- missing oxygen atom in an amorphous InGaZnO4 network quenched at 3 K/ps, 168-atom sample no. 7, Fermi level at the conduction band minimum, against ½O2: HISS (remark: a learned potential made the glass; not checked against measurements) combined formation (lowest) and long-range migration energy, E_f + Eb, in the +2 charge state 5.10 eV
- hydroxylated (-111) surface of monoclinic HfO2 with 2.3 terminal OH/nm² and 2.3 bridging OH/nm², band of the umbrella of CH3 bonded to Si (2 modes per cell) at the reacting site after the step O-H* + SiMe2(NMe2)2 → O-SiMe2(NMe2)* + HNMe2, 1.3 nm² cell: r2SCAN+rVV10 (remark: such values missed their lab check in r2SCAN+rVV10; the product may have lower forms) lowest harmonic normal-mode frequency within the band 1254 cm^-1, ω_harm (highest mode of the band) 1268 cm^-1, harmonic wavenumber ν̃ probed by a surface-normal electric field 1268 cm^-1, harmonic wavenumber ν̃ probed by an in-plane electric field 1256 cm^-1
- Ti(NMe2)4 adsorbed on bare C54-TiSi2(001), coverage 0.64 per nm², intact: r2SCAN+rVV10 (remark: partly dissociated, with a bond stretched by over 18%; the thin slab distorts; the surface is metastable, as it has a lower form) shortest bond from adsorbate Ti to surface Si 2.70 angstrom, shortest bond from adsorbate N to surface Ti 2.08 angstrom, largest change in Ti-N bond length on adsorption 0.412 angstrom, largest change in C-N bond length on adsorption 0.026 angstrom
- molybdenite (MoS2) (space group P6_3/mmc, No. 194), molybdenum-site sodium: r2SCAN+rVV10 with HSE06 band edges acceptor ionization energy (0/-1) 0.24 eV, charge-state transition level (0/-1) under the CBM 1.23 eV
- bixbyite In2O3, oxygen-site carbon complexed with indium-site gallium, charge +2, on the In site with 6 O at 2.13 to 2.23 Å, atom: O with 1 C at 1.28 Å and 2 In at 2.26 to 2.40 Å, 1.3 Å from the defect: PBEsol ΔSCF on r2SCAN geometries (remark: such values missed their lab check; less sure, as charge may have moved towards the hole) O 1s core-level shift (CLS) referenced to the ideal bulk crystal 3.03 eV
- SiCl2(CH3)2 adsorbed on W(110): rev-vdW-DF2 (remark: this method missed its lab check) E_ads (negative if bound) -0.69 eV, reaction energy of formation from gaseous CH4, SiH4, HCl and H2 -2.13 eV
- amorphous gallium zinc oxide with an atomic Ga:Zn ratio of 5:1, O atom (bonded to 4 Ga; 3.31 Å from the defect) at an O vacancy (charge 0; the missing O was bonded to 2 Ga and 2 Zn; nearest metals Ga at 1.5 Å, Ga at 1.7 Å, Zn at 2.5 Å, Zn at 2.6 Å and Ga at 3.3 Å): HSE06 on r2SCAN geometries (remark: such values missed their lab check; a learned potential made the glass) NQCC C_Q for ¹⁷O -2.87 MHz
- Cu substituting for Si at the Σ5 (310)[001] symmetric tilt grain boundary in fluorite CoSi2, 1.12 solute atoms per nm²: PBEsol + Landauer transport (remark: the same calculation in r2SCAN missed its lab check on pure metals' clean boundaries; a lower structure may exist; may not be converged) solute-induced increase in specific grain boundary resistance 0.080 fΩ m², resistance-area product 2.31 fΩ m², average reflection probability R 65.1 %, G/A (Landauer) 0.2818 ×10¹⁵ S/m²
- gaseous YCl2(NEtMe), name: dichloro(ethylmethylamido)yttrium: ωB97M-V without VV10//ωB97X-D3(BJ) (remark: not checked against measurements) mean static electronic polarisability 16.9 Å3
- clean GaN(000-1)-2×2 with Ga adatoms, neutral B atom on Ga's site, 1.05 nm² cell: r2SCAN+rVV10 (remark: this method missed its lab check) segregation energy from the sixth atomic layer to an adatom's place (negative if favourable) -0.68 eV, segregation energy from the sixth atomic layer to the second atomic layer, negative if favourable -0.83 eV, segregation energy from layer 6 to layer 4, negative if favorable -0.24 eV
- bare amorphous Al2O3, inhibitor layer of (dimethylamino)trimethylsilane (bound by SiMe3(NMe2) → SiC4H12N* + CH3*), 1.11 nm² cell: optB88-vdW//r2SCAN+rVV10 (remark: r2SCAN+rVV10 missed its lab check on layers' densities and losses; one more molecule would fit; one patch of a glass that a learned potential made) saturation coverage, until sites run out or further molecules gain over 0.9 eV less than the first 0.9 molecules per nm²
- ZnO:La (P63mc, [La] = 1.2×10²¹ cm⁻³, 2.78% of Zn sites), periodic array of neutral dopants, at the undoped r2SCAN lattice, no spin-orbit coupling: r²SCAN (remark: not checked against measurements) εF − εc for the undoped host with a jellium background at matched electron concentration 1.222 eV
- C2H4(a) → CH2CH(a) + H(a) on the Ir(111) surface with a preadsorbed carbon density of 3.9 atoms/nm², 1.03 nm² cell: rev-vdW-DF2 (remark: not checked against measurements; the layer rearranges into a lower form than its reference; the search may have missed a lower arrangement of the layer) reaction energy at infinite separation of the adsorbed species 0.07 eV
- the gas-phase dissociation SeO2(OH)⁺ → SeO(OH)⁺ + O: ωB97M-V//ωB97X-D3(BJ) (remark: not checked against measurements) dissociation energy at 0 K 1.05 eV
- Si(100)-2×1 with both atoms of every dimer capped by a single H, reaction Si-H* + HfCl4 → Si-HfCl3* + HCl (ligand exchange on a hydrogen-ended surface), 1.18 nm² cell: HSE06-D3(BJ)//r2SCAN+rVV10 (remark: not checked against measurements) activation energy from the adsorbed state 1.64 eV, energy of the transition state above the separated reactants 0.94 eV, reverse activation energy from the adsorbed products 0.23 eV, overall energy barrier including desorption (largest rise from any state to a later one) 1.80 eV
- amorphous In-Ga-Zn oxide (In:Ga:Zn = 2:2:1), In atom (with a share of the trapped electrons; neighbours O at 2.11, 2.19, 2.22 and 2.24 Å; nearest metal In at 2.86 Å; 2.38 Å from the defect) at interstitial H (charge -1; as a hydroxyl; nearest metals Ga at 2.3 Å, In at 2.4 Å, In at 2.4 Å, Zn at 2.5 Å and Ga at 2.5 Å): HSE06 ΔSCF on r2SCAN geometries (remark: not checked against measurements; a learned potential made the glass; it may ionize in a larger cell; metals trap two of the electrons, and in HSE06 such forms are almost never as stable as charge +1; without the cell's charged background, about 0.2 eV higher per unit of positive charge) In 3d core-level binding energy shift relative to the In average in the defect-free film -0.81 eV
- CN(ads) → C(ads) + N(ads) on Ru(10-11): harmonic transition-state theory on optB88-vdW//rev-vdW-DF2 (remark: the same calculation in rev-vdW-DF2 missed its lab check on barriers) 200 °C forward rate constant, log10(k/s⁻¹) -0.3, 300 °C forward rate constant, log10(k/s⁻¹) 2.0, 400 °C forward rate constant, log10(k/s⁻¹) 3.7, base-10 logarithm of the per-site reverse rate constant in s⁻¹ at 300 °C and unit coverages -5.3
- gas-phase dissociative electron attachment e⁻ + Ni(CO)3(NCMe) → Ni(CO)2(NCMe)⁻ + CO, NCMe: acetonitrile: B2GP-PLYP-D3(BJ)//ωB97X-D3(BJ) (remark: not checked against measurements) Eth (thermochemical, 0 K) 1.24 eV
- the reaction AlH2(Cp)* → AlH(Cp)* + H* on Al-terminated θ-CuAl2(001): optB88-vdW//rev-vdW-DF2 (remark: this method puts whole depositions too far uphill) reaction energy at infinite separation of the adsorbed species 0.15 eV
- an isolated pair of neutral Mo and Sb atoms, lowest electronic state found, relative to the separate atoms: scalar-relativistic Hartree-Fock (remark: not checked against measurements) E_int at R = 1.4 Å 55.87 eV, E_int at R = 1.5 Å 38.02 eV, E_int at R = 1.6 Å 26.06 eV, E_int at R = 1.8 Å 12.34 eV, E_int at R = 2 Å 5.407 eV, E_int at R = 2.2 Å 2.112 eV
- TS for the homogeneous vapor-phase exchange of ligands that converts MoO2I2 and Si2H6 into MoH(O)2I and SiH3SiH2I, singlet path: ωB97X-D3(BJ) Si-I distance (forming bond) 2.71 angstrom, MBO(Si···I) for the bond being formed 0.61
- 180° DW on (010) in o-ZrO2 (Pca21), with the tetragonal pattern kept and the polar layers shifted by half a cell, at +1% biaxial strain across the polar axis: r2SCAN+rVV10 (remark: not checked against measurements) computed E_gap (of a single domain, on the supercell's k-mesh) 4.39 eV, computed E_gap (with the walls, on the supercell's k-mesh) 4.40 eV, E_VBM − E_VBM(single domain) 0.02 eV, conduction band offset relative to a single domain 0.03 eV
- heavily antimony-doped 3C-SiC (F-43m, doping concentration 1.8×10²¹ cm⁻³, 3.7% C-site substitution), periodic array of neutral dopants, at the undoped r2SCAN lattice, no spin-orbit coupling: TASK on r2SCAN geometries (remark: not checked against measurements) doping-induced conduction band edge shift (aligned at the host cores) -0.238 eV, remaining spectral weight at the bottom of the conduction band 93 %, Sb character at the bottom of the conduction band 5.4 %
- zincite (ZnO), oxygen-site arsenic, charge -1, no free-carrier scattering, averaged over directions: HSE06 (partly with r2SCAN force constants) + T-matrix and Boltzmann transport (remark: the same calculation in r2SCAN missed its lab check on dopants that give free carriers; the defect's scattering is probably a little low) threshold defect concentration (10% decrease in lattice thermal conductivity κ_lat, 300 K) 7.6e+18 cm⁻³, threshold defect concentration (50% decrease in lattice thermal conductivity κ_lat, 300 K) 1.5e+20 cm⁻³
- wurtzite AlN (space group P6_3mc, No. 186), aluminum-site zirconium complexed with the hydrogen interstitial, in its lowest form at each charge: DD-r2SCAN (remark: not checked against measurements) relaxation volume ΔV_rel of the 0 charge state 11.5 Å3, biaxial strain coefficient of the formation energy, (001) plane, tensile strain positive, charge state q = 0 -255 meV/%, minimum ∂E_form/∂ε over orientations, uniaxial tension along [100] with lateral relaxation, charge state 0 -104 meV/%, dE_f/dε for uniaxial stress ∥ [100] (ε > 0 in tension, q = 0, max. over orientations) -64 meV/%
- Ni(dmap) adsorbed on Al/Ni-terminated NiAl(110), dmap: 1-dimethylamino-2-propoxide: rev-vdW-DF2 shortest Ni–Al bond length between adsorbate and surface 2.35 angstrom, shortest Ni_ads–Ni_surf distance 2.35 angstrom, shortest O–Al bond length between adsorbate and surface 1.83 angstrom, longest C–C bond in the adsorbed species 1.53 angstrom, internal Ni-O bond length of the adsorbate 2.04 angstrom, internal C-O bond length of the adsorbate 1.43 angstrom
- isolated slab with 6 metal-atom layers built from bulk ferroelectric Pca21 Hf0.5Zr0.5O2 in the (010) orientation, polar axis c, Hf and Zr in alternate planes, with 1 HF taken up on each face per 27 Å² cell: r2SCAN+rVV10 (remark: not checked against measurements) average bond length of surface F bonded to 1 cation 1.97 angstrom, mean QTAIM charge of surface fluorine bonded to 1 cation -0.73 e, mean bond distance from surface O to its 2 nearest-neighbor cations 1.96 angstrom, average Bader charge of surface O_2c -1.21 e, mean bond distance from surface O to its 4 nearest-neighbor cations 2.21 angstrom, average Bader charge of surface O_4c -1.36 e
- HfO2 on SiO2/Si(001), O atom (bonded to 4 Hf at 2.11 to 2.33 Å; 1.9 Å into the amorphous HfO2 from the SiO2/HfO2 interface nearest the channel's upper face) in a stack: r2SCAN ΔSCF on HSE06 geometries (remark: atoms' shifts narrowly missed their lab check; one small model of the interface; includes this model's interface dipole) O 1s photoelectron peak shift in binding energy, zeroed at the mean line within the amorphous SiO2 film on the channel's upper side -1.24 eV
- α-quartz SiO2 (space group P3221), Hf on Si's site next to N on O's site, charge +2, C1 symmetry, local vibrational mode: the only one, mainly a stretch of O-N: PBEsol at r2SCAN's lattice (remark: its lab check passed, but had no case like this; may lie within the host's longitudinal optical band) harmonic wavenumber 1297 cm^-1
- gas-phase negative ion formation via e⁻ + GeF(OH)2 → Ge(OH)2 + F⁻: PBE0-D3(BJ)//ωB97X-D3(BJ) (remark: not checked against measurements) Eth (thermochemical, 0 K) -0.11 eV
- single gas-phase pair of neutral H and Zn atoms, lowest electronic state found, positive if the Zn end is positive: scalar-relativistic r2SCAN dipole moment at R = 0.6 Å -0.68 D, dipole moment at R = 0.7 Å -0.74 D, dipole moment at R = 0.8 Å -0.74 D, dipole moment at R = 0.9 Å -0.67 D, dipole moment at R = 1 Å -0.57 D, dipole moment at R = 1.1 Å -0.43 D
- elementary step cyclo[CH(O)CH2CHCHCHCH]* + O* -> cyclo[CCH2CH(O)CHCHCH]* + OH* on the Mo(110) surface: optB88-vdW//rev-vdW-DF2 (remark: the same calculation in rev-vdW-DF2 missed its lab check) Ea relative to separately adsorbed reactants 1.57 eV